Calculated properties

[LDA] GeS4Sb2 (No. 166) (remark: doubtful: it includes the strain energy of another functional's geometry): energy difference ΔE with respect to the R3m phase = 147.6 meV per atom
[GGA-PBE] 6H-CSi (No. 186): energy difference ΔE with respect to the R3m phase = -0.01 meV per atom